When FeCo2PdN (space group P4/mmm) is calculated with HSE, the calculated band gap is 0.00 eV.
When YSc3Hf4Ag4 (space group Cm) is calculated with HSEsol, the density of states within about 0.4 eV of the Fermi level is 0.611 states/eV per atom and the energy of mixing from ScHfAg and YHfAg in the Cmcm structure is 7.668 meV/atom.
We ran GGA-PBEsol on Sc2GaAl2N5 (space group R3m) (remark: without LO-TO splitting) and found that its highest zone-center phonon frequency is 730 cm⁻¹.
We ran HSE on orthorhombic KLi₅H₄At₂ (space group C222, no. 21) and found that its volume is 17.3 Å³ per atom.
We ran vdW-DF3-opt1 on monoclinic GaSbSeTe₂ (space group Cm, no. 8) and found that its density of states within about 0.4 eV of the Fermi level is 0.265 states/eV per atom.
We ran RPA@r2SCAN on rhombohedral magnesium cyanamide (MgCN₂) (space group R3̄m, no. 166) and found that its formation energy is -0.67 eV per atom. In the lab, it shows a formation enthalpy of -61 kcal/mol, or -0.661 eV/atom (298 K).
When cubic AlB₃N₄ (space group P4̄3m, no. 215) (-1.5% uniaxial strain along [111]) is calculated with LDA, the energy relative to the unstrained cell is 3.580 meV/atom and the uniaxial stress, positive in tension is -10.79 GPa.
We ran WC on hexagonal diyttrium carbide (Y₂C) (space group P6₃/mmc, no. 194) and found that its density of states within about 0.2 eV of the Fermi level is 0.991 states/eV per atom.
We ran LDA on Sc3SbBi2 (space group P-3m1) and found that its lowest optical phonon at the zone centre (negative if imaginary) is 77.81 cm⁻¹.
When rhombohedral TeSeO₆ (space group R3̄, no. 148) is calculated with r2SCAN+D3(BJ)-ATM, the static dielectric constant is 16.7.
We ran HISS on Ca2Zn3Al (space group Cm) and found that its volume is 21.9 Å³ per atom.
We ran PBEsol+SOC on cubic CaYCuAl (space group F4̄3m, no. 216) and found that its volume is 22.4 Å³ per atom.
When rhombohedral Sn₃TeSe₈ (space group R3̄m, no. 166) (+2.25% shear strain between [11-20] and [0001]) is calculated with rVV10 (remark: without LO-TO splitting), the highest zone-center phonon frequency is 222 cm⁻¹.
We ran GGA-PBEsol on orthorhombic CdZnTe₂ (space group Pmc2₁, no. 26) (remark: doubtful) and found that its static dielectric constant is 11.3.
When TiWP2 (space group P-3m1) is calculated with r²SCAN, the density of states within about 0.2 eV of the Fermi level is 0.419 states/eV per atom, the mean Fermi velocity is 3.350 10⁵ m/s, the resistivity times mean free path, ρλ (mean over directions) is 18.39 10⁻¹⁶ Ω m², the resistivity times mean free path, ρλ (in the basal plane) is 16.35 10⁻¹⁶ Ω m² and the resistivity times mean free path, ρλ (along c) is 24.46 10⁻¹⁶ Ω m².
When tetragonal CdHgZn₂Te₄ (space group P4̄m2, no. 115) is calculated with PBEsol+D3, the bulk modulus is 59 GPa.